* amorphous Al2O3 on amorphous SiO2, Al atom (bonded to 3 O at 1.80 Å; 1.8 Å from the defect's centre; 2.2 Å into the amorphous Al2O3 from the interface) at an O vacancy (charge +1; spin moment 1 μB; 2.6 Å into the amorphous Al2O3 from the interface) in a stack: r²SCAN ΔSCF on HSE06 geometries (remark: atoms' shifts narrowly missed their lab check; one small model of the interface; the mean of any spin-split line; the frozen core made Al's shifts 12% off in test molecules; not converged with the cell's size) Al 2p binding energy shift relative to the average inside the defect-free amorphous Al2O3 0.15 eV
* SiMe3Cl adsorbed on fluorinated wurtzite ZnO(0001), with 5.6 bridging F per nm², 0.92 intact molecules per nm²: ωB97M-V//r²SCAN+rVV10 (remark: not checked against measurements; the slab has an unscreened polarization field; at best metastable, as a reacted form is lower in r2SCAN+rVV10; a bond of the surface opens) E_slab+ads − E_slab − E_ads,free -0.97 eV
* corundum (Al2O3), Zn_Al-C_Al pair, charge -1, spin 1/2, about C1 symmetry, nucleus: Al with 6 O at 1.75 to 2.12 Å, 3.09 Å from the atom with the most spin: HSE06 (remark: the isotropic part lacks core polarization) principal ²⁷Al hyperfine coupling of smallest magnitude 15.0 MHz, intermediate-magnitude principal component of A(²⁷Al) 15.3 MHz, aluminum-27 A-tensor principal value with the largest magnitude 19.7 MHz
* H2O2 adsorbed at the a-HfO2 surface with an F density of 6.7 per nm², 0.84 intact molecules per nm²: rev-vdW-DF2//r²SCAN+rVV10 (remark: not checked against measurements; one small patch, and a learned potential made the glass; the surface is metastable, as it has a lower form; a bond of the surface opens) E_slab+ads − E_slab − E_ads,free -1.09 eV
* (10-10) face of GaN with no preadsorbed species, etch step *Ga + *NH2 + HBr(g) → *Ga-Br + NH3(g) (HBr turning NH2 into NH3; once the site has reacted with 2 HBr), 0.99 nm² surface cell: r²SCAN+rVV10 energy of the highest occupied state of the initial slab, referenced to vacuum -6.61 eV, lowest unoccupied level of the slab relative to the vacuum level before reaction -4.57 eV, highest occupied energy level of the slab relative to vacuum after the reaction step and removal of any gaseous product -6.52 eV, vacuum-referenced energy of the slab's lowest unoccupied state after reaction and desorption of any volatile product -4.63 eV
* amorphous SiO2 surface with 4.1 OH groups per nm², band of the symmetric Hf-O stretch of OH bonded to Hf (mixed with the motion of the slab's own bonds; one mode per cell) at the reacting site before the step O-H* + O-Hf(OH)3* → (O)2Hf(OH)2* + H2O (earlier: HfCl4 binds at O-H and loses Cl as HCl, then H2O replaces the grafted group's Cl with OH, releasing HCl (three times)), cell area 1.5 nm²: r²SCAN+rVV10 (remark: such values missed their lab check in r2SCAN+rVV10; one small patch, and a learned potential made the glass; less sure, as it couples to atoms that were held) ω_harm 711 cm-1, harmonic frequency with H replaced by D 700 cm-1
* gaseous La(OMe)3, name: trimethoxolanthanum: binary-encounter-Bethe (BEB) theory on Hartree-Fock orbitals with an ωB97M-V threshold (remark: not checked against measurements) electron-impact ionization rate constant (Maxwellian EEDF, T_e = 2 eV) 5.9e-16 m³/s, electron-impact ionization rate constant (Maxwellian EEDF, T_e = 3 eV) 4.3e-15 m³/s, electron-impact ionization rate constant (Maxwellian EEDF, T_e = 5 eV) 2.6e-14 m³/s
* clean Cu(110) surface after addition of 2.8 N/nm², recoil ejection of N from the surface, individual trajectory of nitrogen recoiling perpendicularly outward from 0.02 Å below the slab's highest atom, initial kinetic energy 5.247 eV, 4 N–Cu bonds to the surface, 0 K, 0.72 nm² cell: r²SCAN molecular dynamics N kinetic energy perpendicular to the surface at 110.26 fs 0.12 eV
* cubic InP (F-43m, cubic), Ge_P defect, charge 0, spin 1/2, about C1 symmetry, nucleus: P with 4 In at 2.56 to 2.58 Å, 4.19 Å from the atom with the most spin: r²SCAN on HSE06 geometries (remark: sensitive to the k-mesh) site spin magnetisation (Voronoi-cell integration) 0.068 electrons
* β-Ga2O3, V_Ga-Ti_Ga pair, charge +1, spin 1/2, on the Ga site with 4 O at a mean 1.84 Å and the Ga site with 4 O at a mean 1.84 Å, about C2 symmetry, nucleus: O with 4 Ga at 1.88 to 2.10 Å, 2.79 Å from the atom with the most spin, mean of 2 alike: r²SCAN on HSE06 geometries (remark: the ground state is unsure; may be spin-contaminated) e²qQ/h for ¹⁷O -2.17 MHz, site spin magnetisation (Voronoi-cell integration) 0.027 electrons
* B3 AlAs, Ni_Al defect, most favourable atomic arrangement for each defect charge: HSE06 (remark: not checked against measurements) ΔE^f (q = 0, hydrostatic, ΔV/V_0 = -1.5%) -36 meV, ΔE^f (q = 0, hydrostatic, ΔV/V_0 = +1.5%) 34 meV, change in defect formation energy at -2% biaxial strain in the (001) plane, most favorable orientation, charge state 0 -67 meV, change in defect formation energy at +2% biaxial strain in the (001) plane, most favorable orientation, charge state 0 38 meV, formation energy at -1% strain under [110] uniaxial stress relative to the unstrained crystal, charge state 0, energetically most favourable orientation -15 meV, formation energy at +1% strain under [110] uniaxial stress relative to the unstrained crystal, charge state 0, energetically most favourable orientation 9 meV
* conversion of adsorbed HCOOH to adsorbed CHOH plus adsorbed oxygen on Ru(10-15) covered beforehand by 2.2 TMM per nm², 1.35 nm² cell, tmm: trimethylenemethane: harmonic transition-state theory on optB88-vdW//rev-vdW-DF2 (remark: the same calculation in rev-vdW-DF2 missed its lab check on clean surfaces' barriers; the layer has a lower arrangement that the search missed; counts from the reactant's rearranged layer; the search may have missed a lower arrangement of the layer; any barrier to entering the layer is left out) common logarithm of the reaction probability per surface collision from the gas phase at 300 °C, layer blocking not included -0.2
* OH-terminated m-ZrO2(-111) (4.5 bridging OH nm⁻²), C atom (in C7H11NZr; bonded to H, 2 C and Zr; one of 5 alike) of the adsorbed product of the step O-H* + O-Zr(C5H5)(NMe2)2* → (O)2Zr(C5H5)(NMe2)* + HNMe2 (earlier: ZrCp(NMe2)3 binds at O-H and loses NMe2 as HNMe2), 0.75 nm⁻² coverage: HSE06 ΔSCF on r²SCAN+rVV10 geometries (remark: its lab check passed, but had no case like this; the product may have lower forms) BE(C 1s) relative to E_vac of the surface prior to adsorption (single-line experimental calibration) 289.12 eV
* germanium (100) surface in the 2×1 reconstruction with one bromine atom at each end of every dimer, etch step (*Ge)2(*GeBr)GeBr + H2O(g) + H2O(g) → (*Ge)2(*GeBr)Ge(OH) + HBr(g) + H2O(g) (H2O replacing Br, with a second H2O as the proton's relay), 1.28 nm² surface cell: r²SCAN+rVV10 zero-point contribution to the pre-reaction co-adsorption energy of the two molecules 0.14 eV, zero-point correction ΔE_ZPE to the energy of reaction from isolated reactants to isolated products -0.08 eV
* ordered In0.5Al0.5P (P-4m2, tetragonal), Re_In defect: HSE06 r_min(Re–P), charge state q = +2 2.31 angstrom, rhenium displacement from the lattice site in the +2 charge state 0.02 angstrom, r_min(Re–P), charge state q = +1 2.32 angstrom, rhenium displacement from the lattice site in the +1 charge state 0.01 angstrom, r_min(Re–P), charge state q = 0 2.31 angstrom, rhenium displacement from the lattice site in the 0 charge state 0.02 angstrom
* amorphous In-Ga-Zn oxide (In:Ga:Zn = 1:1:2), O atom (neighbours Zn at 1.91 Å (which has 4 O), Zn at 1.96 Å (5 O), Zn at 2.03 Å (4 O), Zn at 2.05 Å (4 O); 2.58 Å from the defect) at interstitial H (charge -1; as H on metal; nearest metals Zn at 1.8 Å, Zn at 1.8 Å, Zn at 2.5 Å, Zn at 2.7 Å and In at 3.0 Å): r²SCAN ΔSCF (remark: not checked against measurements; a learned potential made the glass; usually not the lowest form at this charge; without the cell's charged background, about 0.2 eV higher per unit of positive charge) O 1s core-level binding energy shift relative to the O average in the defect-free film -0.31 eV